First-principles data

Within r2SCAN+rVV10, the cesium zinc indium antimonide CsZnIn2Sb3 (space group P42/mmc, #131) is found to have a magnetization M of 0.00 μB/atom.
the K-Sn-Bi compound KSnBi (space group P63mc, #186) was studied in r2SCAN+rVV10, where its magnetization M equals 0.00 μB/atom.
Within r2SCAN+rVV10, the scandium hafnium selenide ScHf2Se6 (space group P-31m, #162) is found to have a magnetization M of 0.00 μB/atom.
potassium hexafluorophosphate (space group R-3, #148) was studied in r2SCAN+rVV10, where its magnetization M equals 0.00 μB/atom.
Within r²SCAN, Zr2Rh (space group C2/m) is found to have a magnetization M of 0.00 μB/atom.
the Th-Rh-Ga compound ThRhGa (space group P-62m, #189) was studied in r²SCAN, where its magnetization M equals 0.00 μB/atom.
the barium yttrium silver sulfide BaYAgS3 (space group Cmcm, #63) was studied in r²SCAN, where its magnetization M equals 0.00 μB/atom.
KPb4S5 (space group I4/m) was studied in PBEsol, where its magnetization M equals 0.00 μB/atom.
Within r²SCAN, TlRhS2 (space group R-3m) is found to have a magnetization M of 0.00 μB/atom.
the Na-Ca-Bi compound NaCaBi (space group Pnma, #62) was studied in HSE06+D3, where its magnetization M equals 0.00 μB/atom.
Within HSE06, cubic perovskite BaNbO3 (space group Pm-3m, #221) is found to have a magnetization M of 0.00 μB/atom.
MoNi5Al6 (space group P4/mmm) was studied in r²SCAN, where its magnetization M equals 0.00 μB/atom.
Within r2SCAN+rVV10, HgSiSe3 (space group I-42d, #122) is found to have a magnetization M of 0.00 μB/atom.
Na5Sn (space group F-43m) was studied in r²SCAN, where its magnetization M equals 0.00 μB/atom.
Within r²SCAN, KOsO3N (space group Cc, #9) is found to have a magnetization M of 0.00 μB/atom.
Within r²SCAN, AlSiCN (space group P3m1) is found to have a magnetization M of 0.00 μB/atom.
the lanthanum cobalt nickel boride LaCo2NiB2 (space group Cmmm, #65) was studied in r²SCAN, where its magnetization M equals 0.00 μB/atom.
Within r²SCAN, Ti2N2IBr (space group Pmm2, #25) is found to have a magnetization M of 0.00 μB/atom.
Within r²SCAN, CuHg2S2I (space group Cmc21, #36) is found to have a magnetization M of 0.00 μB/atom.
Within r²SCAN, KZn2(BO3)Br2 (space group R32, #155) is found to have a magnetization M of 0.00 μB/atom.
the lanthanum magnesium silicide La2MgSi2 (space group P4/mbm, #127) was studied in PBEsol, where its magnetization M equals 0.00 μB/atom.
Within r2SCAN+rVV10, PtTeS (space group P3m1) is found to have a magnetization M of 0.00 μB/atom.
Within r2SCAN+rVV10, Sc2SbTe (space group P63/mmc, #194) is found to have a magnetization M of 0.00 μB/atom.
Within optB86b-vdW, the potassium tin nitride KSnN (space group P63mc, #186) is found to have a magnetization M of 0.00 μB/atom.
the thorium platinum germanide ThPt2Ge2 (space group P4/nmm, #129) was studied in r²SCAN, where its magnetization M equals 0.00 μB/atom.
Within r²SCAN, the Li-Mg-In compound Li2MgIn (space group F-43m, #216) is found to have a magnetization M of 0.00 μB/atom.
the barium copper sulfide BaCuS2 (space group P4/nmm, #129) was studied in r2SCAN+rVV10, where its magnetization M equals 0.00 μB/atom.
Within r²SCAN, Lu3YSn2C2 (space group P3m1) is found to have a magnetization M of 0.00 μB/atom.
Within r2SCAN+U, the lithium molybdenum fluoride Li3MoF6 (space group R3, #146) (remark: the magnetic order is undecided) is found to have a magnetization M of 0.30 μB/atom.
the calcium gallium iodide CaGa2I4 (space group Cmmm, #65) was studied in r2SCAN+rVV10, where its magnetization M equals 0.00 μB/atom.
Within r²SCAN, the yttrium aluminum carbide YAl3C3 (space group P63/mmc, #194) is found to have a magnetization M of 0.00 μB/atom.
KTaSiO5 (space group Pba2, #32) was studied in r²SCAN, where its magnetization M equals 0.00 μB/atom.